PET-MAD-S 1.6 (machine-learned potential) predicts that TiHf3 (Imm2, No. 44) has a ΔH_mix from the P63/mmc end members Hf and Ti of 32.75 meV/atom.